Computed values

At the r²SCAN+rVV10 level, Zn_4 cluster on the bare (0001) surface of θ-TaN with Ta as the outermost layer (lowest form found, unreacted with the surface) (remark: this method missed its lab check; a larger cell may hold a lower, longer shape; the program warned about an electronic state; the slab's magnetism may be an artefact) shows an energy gain per atom on clustering of isolated adatoms (positive if clustering is favourable) of -0.04 eV, an adatom detachment energy (one atom, final state an isolated adatom) of -0.10 eV, a formation energy per metal atom (reference: bulk metal) of -0.53 eV, a mean adsorption energy per atom relative to free atoms (positive = exothermic) of 2.22 eV and an energy to split into supported clusters of 2 and 2 atoms of 0.02 eV.
At the GGA-PBEsol level, Nb_5 cluster on Ru(0001) fully covered with H occupying the fcc hollow sites (lowest form found, unreacted with the surface) (remark: the same calculation in r2SCAN+rVV10 missed its lab check; a larger cell may hold a lower, longer shape; rests on an intact structure that is metastable against reacting with the surface) shows an energy gain per atom on clustering of isolated adatoms (positive if clustering is favourable) of 0.21 eV, an adatom detachment energy (one atom, final state an isolated adatom) of 0.78 eV, a formation energy per metal atom (reference: bulk metal) of 1.40 eV and an energy to split into supported clusters of 3 and 2 atoms of 1.45 eV.
At the r²SCAN+rVV10 level, a 2-atom In cluster on bare rutile TiO2(110) (lowest form found, unreacted with the surface) (remark: this method missed its lab check; depends on the slab's thickness) shows an energy gain per atom on clustering of isolated adatoms (positive if clustering is favourable) of -0.18 eV, an adatom detachment energy (one atom, final state an isolated adatom) of -0.35 eV and a mean adsorption energy per atom relative to free atoms (positive = exothermic) of 2.54 eV.
According to GGA-PBEsol, a 4-atom Nb cluster on bare RuAl(110) (lowest form found, unreacted with the surface) (remark: the same calculation in r2SCAN+rVV10 missed its lab check) has an energy gain per atom on clustering of isolated adatoms (positive if clustering is favourable) of -0.06 eV, an adatom detachment energy (one atom, final state an isolated adatom) of 0.16 eV, a formation energy per metal atom (reference: bulk metal) of 0.52 eV and an energy to split into supported clusters of 2 and 2 atoms of 0.71 eV.
According to RPBE, the clean NiAl(110) surface with an adsorbed Pd_4 cluster (lowest form found, unreacted with the surface) (remark: the same calculation in r2SCAN+rVV10 missed its lab check; a larger cell may hold a lower, longer shape) has an energy gain per atom on clustering of isolated adatoms (positive if clustering is favourable) of 0.09 eV, an adatom detachment energy (one atom, final state an isolated adatom) of 0.18 eV, a mean adsorption energy per atom relative to free atoms (positive = exothermic) of 3.28 eV and an energy to split into supported clusters of 2 and 2 atoms of 0.16 eV.
At the rev-vdW-DF2 level, an adsorbed 4-atom Au cluster on hydroxylated monoclinic-phase HfO2(-111) carrying 2.3 terminal and 2.3 bridging OH per nm² (lowest form found, unreacted with the surface) (remark: the same calculation in r2SCAN+rVV10 missed its lab check) shows an energy gain per atom on clustering of isolated adatoms (positive if clustering is favourable) of 1.37 eV, an adatom detachment energy (one atom, final state an isolated adatom) of 2.38 eV, a formation energy per metal atom (reference: bulk metal) of 1.03 eV, a mean adsorption energy per atom relative to free atoms (positive = exothermic) of 2.34 eV and an energy to split into supported clusters of 2 and 2 atoms of 0.59 eV.
According to RPBE, a 2-atom Ag cluster on bare RuO2(110) (lowest form found, unreacted with the surface) (remark: the same calculation in r2SCAN+rVV10 missed its lab check; the slab's magnetism may be an artefact) has an energy gain per atom on clustering of isolated adatoms (positive if clustering is favourable) of 0.44 eV, an adatom detachment energy (one atom, final state an isolated adatom) of 0.87 eV, a formation energy per metal atom (reference: bulk metal) of 0.58 eV and a mean adsorption energy per atom relative to free atoms (positive = exothermic) of 1.44 eV.
According to r²SCAN+rVV10, a 5-atom Bi cluster on monolayer MoSe2 (lowest form found, unreacted with the surface) (remark: this method missed its lab check) has an energy gain per atom on clustering of isolated adatoms (positive if clustering is favourable) of 1.70 eV, an adatom detachment energy (one atom, final state an isolated adatom) of 1.25 eV, a mean adsorption energy per atom relative to free atoms (positive = exothermic) of 2.03 eV and an energy to split into supported clusters of 3 and 2 atoms of 2.32 eV.
At the GGA-PBEsol level, a 2-atom Re cluster on monolayer 1T-PtSe2 (lowest form found, unreacted with the surface) (remark: the same calculation in r2SCAN+rVV10 missed its lab check; rests on an intact structure that is metastable against reacting with the surface) shows an energy gain per atom on clustering of isolated adatoms (positive if clustering is favourable) of 0.98 eV, an adatom detachment energy (one atom, final state an isolated adatom) of 1.96 eV, a formation energy per metal atom (reference: bulk metal) of 4.79 eV and a mean adsorption energy per atom relative to free atoms (positive = exothermic) of 4.00 eV.
According to HSE06+D3(BJ)//r²SCAN+rVV10, the clean AlN(10-10) surface with an adsorbed Co_6 cluster (lowest form found, unreacted with the surface) (remark: the same calculation in r2SCAN+rVV10 missed its lab check; a larger cell may hold a lower, longer shape) has an energy gain per atom on clustering of isolated adatoms (positive if clustering is favourable) of 0.47 eV, a mean adsorption energy per atom relative to free atoms (positive = exothermic) of 2.82 eV and an energy to split into supported clusters of 4 and 2 atoms of 0.69 eV.
At the GGA-PBEsol level, a 6-atom Pd cluster on α-cristobalite SiO2(101) with 4.9 F per nm² (lowest form found, unreacted with the surface) (remark: the same calculation in r2SCAN+rVV10 missed its lab check; an atom lies within the surface) shows an energy gain per atom on clustering of isolated adatoms (positive if clustering is favourable) of 1.42 eV and an adatom detachment energy (one atom, final state an isolated adatom) of 2.14 eV.
At the r²SCAN+rVV10 level, a 3-atom Zn cluster on Mo(110), with half a layer of O in threefold hollows (2×1) (lowest form found, unreacted with the surface) (remark: this method missed its lab check) shows an energy gain per atom on clustering of isolated adatoms (positive if clustering is favourable) of 0.28 eV, an adatom detachment energy (one atom, final state an isolated adatom) of 0.43 eV, a formation energy per metal atom (reference: bulk metal) of 0.32 eV and a mean adsorption energy per atom relative to free atoms (positive = exothermic) of 1.36 eV.
According to GGA-PBEsol, 4-atom Sn cluster on clean Ge(100), p(2×2) asymmetric-dimer reconstruction (lowest form found, unreacted with the surface) (remark: the same calculation in r2SCAN+rVV10 missed its lab check; the flat form isn't level) has an energy gain per atom on clustering of isolated adatoms (positive if clustering is favourable) of 0.39 eV, an adatom detachment energy (one atom, final state an isolated adatom) of 0.42 eV and an energy to split into supported clusters of 2 and 2 atoms of 0.11 eV.
At the GGA-PBEsol level, a 2-atom In cluster on bare InP(110) (lowest form found, unreacted with the surface) (remark: the same calculation in r2SCAN+rVV10 missed its lab check; the flat form isn't level) shows an energy gain per atom on clustering of isolated adatoms (positive if clustering is favourable) of 0.15 eV, an adatom detachment energy (one atom, final state an isolated adatom) of 0.31 eV and a mean adsorption energy per atom relative to free atoms (positive = exothermic) of 2.28 eV.
At the HSE06+D3(BJ)//r²SCAN+rVV10 level, the clean MgO(100) surface with an adsorbed Mg_4 cluster (lowest form found, unreacted with the surface) (remark: the same calculation in r2SCAN+rVV10 missed its lab check; a larger cell may hold a lower, longer shape) shows an energy gain per atom on clustering of isolated adatoms (positive if clustering is favourable) of 0.22 eV, a mean adsorption energy per atom relative to free atoms (positive = exothermic) of 0.84 eV and an energy to split into supported clusters of 2 and 2 atoms of 0.78 eV.
At the r²SCAN+rVV10 level, Re_6 supported on hydroxylated α-Al2O3 (0001) with 15.3 bridging OH/nm² (lowest form found, unreacted with the surface) (remark: this method missed its lab check; rests on an intact structure that is metastable against reacting with the surface) shows an energy gain per atom on clustering of isolated adatoms (positive if clustering is favourable) of 3.77 eV, an adatom detachment energy (one atom, final state an isolated adatom) of 6.01 eV, a formation energy per metal atom (reference: bulk metal) of 3.41 eV, a mean adsorption energy per atom relative to free atoms (positive = exothermic) of 4.55 eV, an energy to split into supported clusters of 4 and 2 atoms of 7.61 eV and an energy to split into supported clusters of 3 and 3 atoms of 8.24 eV.
According to RPBE, 2-atom antimony cluster on the (111) surface of aluminum (lowest form found, unreacted with the surface) (remark: the same calculation in r2SCAN+rVV10 missed its lab check) has an energy gain per atom on clustering of isolated adatoms (positive if clustering is favourable) of -0.17 eV, an adatom detachment energy (one atom, final state an isolated adatom) of -0.35 eV and a mean adsorption energy per atom relative to free atoms (positive = exothermic) of 2.67 eV.
According to GGA-PBEsol, 4-atom Ag cluster on clean Si(100), p(2×2) asymmetric-dimer reconstruction (lowest form found, unreacted with the surface) (remark: the same calculation in r2SCAN+rVV10 missed its lab check; may include a change of the surface itself) has an energy gain per atom on clustering of isolated adatoms (positive if clustering is favourable) of 0.19 eV and an adatom detachment energy (one atom, final state an isolated adatom) of 0.62 eV.
According to GGA-PBEsol, a 5-atom Ti cluster on bare tetragonal W2N(001), of the β-Mo2N type (lowest form found, unreacted with the surface) (remark: the same calculation in r2SCAN+rVV10 missed its lab check; the intact adatom is only metastable; a larger cell may hold a lower, longer shape; rests on an intact structure that is metastable against reacting with the surface; the surface is metastable, as it has a lower form) has an energy gain per atom on clustering of isolated adatoms (positive if clustering is favourable) of 0.48 eV and an adatom detachment energy (one atom, final state an isolated adatom) of 0.38 eV.
At the rev-vdW-DF2 level, a 2-atom Ru cluster on bare monoclinic WO3(001) (lowest form found, unreacted with the surface) (remark: the same calculation in r2SCAN+rVV10 missed its lab check; an atom lies within the surface) shows an energy gain per atom on clustering of isolated adatoms (positive if clustering is favourable) of 0.75 eV, an adatom detachment energy (one atom, final state an isolated adatom) of 1.51 eV, a formation energy per metal atom (reference: bulk metal) of 2.81 eV and a mean adsorption energy per atom relative to free atoms (positive = exothermic) of 4.35 eV.
According to r²SCAN+rVV10, 3-atom niobium cluster on the (111) surface of silver (lowest form found, unreacted with the surface) (remark: this method missed its lab check) has an energy gain per atom on clustering of isolated adatoms (positive if clustering is favourable) of 1.81 eV, an adatom detachment energy (one atom, final state an isolated adatom) of 2.58 eV, a formation energy per metal atom (reference: bulk metal) of 2.39 eV and a mean adsorption energy per atom relative to free atoms (positive = exothermic) of 4.37 eV.
According to r²SCAN+rVV10, a 6-atom Zn cluster on TiN(111), with a full layer of O in the places of the next N (lowest form found, unreacted with the surface) (remark: this method missed its lab check; a larger cell may hold a lower, longer shape; an idealized termination) has an energy gain per atom on clustering of isolated adatoms (positive if clustering is favourable) of 0.85 eV, an adatom detachment energy (one atom, final state an isolated adatom) of 1.09 eV, a formation energy per metal atom (reference: bulk metal) of 0.68 eV, a mean adsorption energy per atom relative to free atoms (positive = exothermic) of 1.01 eV, an energy to split into supported clusters of 4 and 2 atoms of 0.61 eV and an energy to split into supported clusters of 3 and 3 atoms of 0.35 eV.
At the r²SCAN+rVV10 level, Ti_2 supported on the 0.5 ML (2×1) phase of O chemisorbed in the threefold hollows of W(110) (lowest form found, including any reaction with the surface) (remark: this method missed its lab check; it reacts with the surface, and a lower structure may well be missing) shows an energy gain per atom on clustering of isolated adatoms (positive if clustering is favourable) of 0.78 eV, a formation energy per metal atom (reference: bulk metal) of -0.99 eV and a mean adsorption energy per atom relative to free atoms (positive = exothermic) of 5.86 eV.
At the r²SCAN+rVV10 level, the clean GaN(10-10) surface with an adsorbed Nb_3 cluster (lowest form found, unreacted with the surface) (remark: this method missed its lab check; the intact adatom is only metastable; the flat form isn't level) shows an energy gain per atom on clustering of isolated adatoms (positive if clustering is favourable) of 0.34 eV.